Calculations on a cadmium dopant on a niobium site (Cd_Nb) in NbS (niobium(II) sulfide) (P3m1) (1-in-18 replacement) with r2SCAN+D3(BJ) yield a substitution energy of 2.47 eV.
Calculations on the (001) surface of Al1 La1 Pt1 (Pnma) (slab thickness = 11.7 Å) with PET-OMAD-S (machine-learned potential) yield a surface energy of 1.29 J/m².